Simulation summary

Task: estimate the harmonic transition-state theory on rev-vdW-DF2 result for the WF2 + H → WF + HF reaction with all species adsorbed on W(110) (remark: this method missed its lab check on barriers; only an estimate, as no saddle converged).
Answer: log10 of the forward rate constant in s⁻¹ at 200 °C, per site at unit coverages -6.7, log10 of the forward rate constant in s⁻¹ at 300 °C, per site at unit coverages -3.1, log10 of the forward rate constant in s⁻¹ at 400 °C, per site at unit coverages -0.5 and log10 of the site-normalized backward rate constant in s⁻¹ at unit coverages, 300 °C 11.4

Q: What does optB88-vdW//rev-vdW-DF2 give for COOH on Cp-precovered Ru(0001) (1.9 Cp/nm²) (A = 1.59 nm²) (remark: the same calculation in rev-vdW-DF2 missed its lab check on clean surfaces)?
A: The formation energy w.r.t. H2O(g) + CH4(g) + H2(g) is 0.84 eV.

Q: What does r²SCAN give for an O atom (bonded to 1 In and 2 Ga; 3.63 Å from the defect) at an O vacancy holding one H (charge -1; as H on metal; the missing O was bonded to 2 Ga and 1 Zn; nearest metals Zn at 1.4 Å, Ga at 1.4 Å, Ga at 2.0 Å, Zn at 3.4 Å and Zn at 3.7 Å) in amorphous InGaZnO4 (cooled at 3 K/ps) (remark: such values missed their lab check; a learned potential made the glass; it may ionize in a larger cell; metals trap two of the electrons, and in HSE06 such forms are almost never as stable as charge +1)?
A: The ¹⁷O C_Q is 5.25 MHz and the asymmetry parameter η of the electric field gradient tensor is 0.45.

Q: What does PBE0-D3(BJ)//ωB97X-D3(BJ) give for the gas-phase ion-pair formation e⁻ + MoO2Br2 → MoO2Br⁺ + Br⁻ + e⁻ (remark: not checked against measurements)?
A: The 0 K thermochemical limit for the reaction is 9.55 eV.

Q: What does scalar-relativistic Hartree-Fock give for an isolated system of two neutral copper atoms (pair energy minus the sum of the isolated-atom energies, lowest state found) (remark: not checked against measurements)?
A: The E_int at R = 0.6 Å is 682.7 eV, the E_int at R = 0.7 Å is 405.4 eV, the E_int at R = 0.8 Å is 243.8 eV, the E_int at R = 0.9 Å is 146.4 eV, the E_int at R = 1 Å is 89.37 eV and the E_int at R = 1.1 Å is 56.30 eV.

Task: estimate the RPBE//rev-vdW-DF2 result for N2H4* → NH2NH* + H* on Mo(110) precovered with 10.7 O/nm² (lateral cell area: 1.12 nm²) (remark: the layer has a lower arrangement that the search missed; the barrier may be too high, as the path starts above the reactants' lowest state).
Answer: activation barrier relative to the adsorbed reactant 1.19 eV and TS energy shift, covered minus clean surface, gas-referenced 0.46 eV

Q: What does HSE06 on r²SCAN+rVV10 geometries give for Al0.67Sc0.33N:Ga (8.33 cat%), layered hexagonal structure with the layers fixed flat (+1% biaxial strain relative to the wurtzite phase's (0001) plane, one Al28Sc16Ga4N48 SQS cell) (remark: not checked against measurements)?
A: The relative energy (wurtzite film = 0) is 184.5 meV per formula unit.

Task: estimate the HSE06 result for the vacancy–Fe complex (V_N–Fe_Ga) in α-GaN (charge +1, spin 5/2, about Cs symmetry, nucleus: Ga with 4 N at 1.94 to 1.96 Å, 3.19 Å from the atom with the most spin, mean of 2 alike).
Answer: ⁶⁹Ga nuclear quadrupole coupling eQV_zz/h 6.90 MHz, ηQ 0.66, Voronoi spin population of the atom 0.010 electrons, s-orbital spin population in the atom's PAW sphere 0.002 electrons, l = 1 component of the spin population in the atom's PAW sphere 0.006 electrons and d-orbital spin population in the atom's PAW sphere 0.004 electrons

Task: estimate the optB88-vdW//r²SCAN+rVV10 result for the reaction N-H* + Ru(PhEt)(Et-chd) → N-Ru(Et-chd)(PhEt·H)* (Ru(PhEt)(Et-chd) = (1-ethyl-1,4-cyclohexadiene)(ethylbenzene)ruthenium) at a full inhibitor layer of acetylacetone (enol) (bound by Hacac + NH2* → C5H7O2* + NH3; 3.4 per nm²) on amorphous Si3N4 with surface densities of 4.3 NH2 and 4.3 NH per nm² (supercell area of 1.16 nm²) (remark: not checked against measurements; from a constrained structure, not a true saddle; its edge-sharing tetrahedra may be unusually reactive; one patch of a glass that a learned potential made; the slab has a lower form).
Answer: ETS relative to the separated reactants 7.03 eV and ΔETS, inhibited minus uninhibited surface, each at its best site 6.31 eV

Task: estimate the LDA on r²SCAN+rVV10 geometries result for a shorted capacitor of wurtzite Al0.67Sc0.33N (0001) on Pt(111) and under Ti-ended TiN(111) (8 cation planes thick, ordered alloy with zigzag chains of the rarer cation, fcc Pt and rock-salt TiN strained to fit the film, abrupt single-domain model, polarized toward the top interface) (remark: not checked against measurements; the top electrode is strained by up to 5.6%).
Answer: out-of-plane E-field in the film (negative if depolarizing) -0.9 MV/cm

Q: What does HSE06 on r²SCAN geometries give for a Zn atom (bonded to 4 O at 1.89 to 2.07 Å) in In-Ga-Zn oxide (amorphous, 5:1:6 metal atomic ratio) (defect-free quenched configuration #2) (remark: such values missed their lab check; a learned potential made the glass)?
A: The C_Q(⁶⁷Zn) is 34.9 MHz.

Task: estimate the CCSD(T)//ωB97X-D3(BJ) result for the gas-phase dissociative ionization e⁻ + IrCl2 → IrCl⁺ + Cl + 2 e⁻ (remark: not checked against measurements).
Answer: 0 K thermochemical limit for the reaction 12.99 eV

Q: What does r²SCAN give for C on O's site next to interstitial H in monoclinic HfO2 (space group P21/c) (charge +3, at a 3-fold site of O, C1 symmetry, local vibrational mode: the 3rd highest of 5, a bend or wag of H across its bond to C)?
A: The Δω_harm (¹²C→¹³C at defect C) is -4.7 cm⁻¹ and the Δω_harm (¹⁶O → ¹⁸O at an O site 1.45 Å from the defect C) is -3.6 cm⁻¹.

Q: What does ωB97M-V//ωB97X-D3(BJ) give for cleavage of the LaCl(NCO)–Cl bond in gas-phase LaCl2(NCO) (remark: not checked against measurements)?
A: The bond dissociation energy at 0 K is 5.41 eV.

Q: What does HSE06 give for an N atom (bonded to 4 Ga at 1.91 to 2.08 Å; 2.3 Å from the defect's centre; 3.3 Å into the GaN from the interface at the N face (000-1) of GaN) at interstitial H (charge -1; 2.0 Å into the GaN from the interface at the N face (000-1) of GaN) in a stack of SiO2 on the polar faces of GaN (remark: one small model of the interface)?
A: The ground-state N partial charge from intrinsic atomic orbitals is -0.85 e.

Q: What does transition-state theory on rev-vdW-DF2//r²SCAN+rVV10 give for the reaction H* + H* → H2(g) (recombinative desorption) at the two atoms of one dimer (Si-H and Si-H) on H:Si0.75Ge0.25(001)-2×1 (surface supercell of 2.41 nm²) (remark: r2SCAN+rVV10 missed its lab check on barriers; one random arrangement of the alloy)?
A: The log10 of the rate coefficient for crossing the barrier, in s⁻¹, at 400 °C is -4.8, the log10 of the rate coefficient for crossing the barrier, in s⁻¹, at 600 °C is -0.6, the log10 of the rate coefficient for crossing the barrier, in s⁻¹, at 800 °C is 2.0 and the log10 of the rate coefficient for crossing the barrier, in s⁻¹, at 1000 °C is 3.8.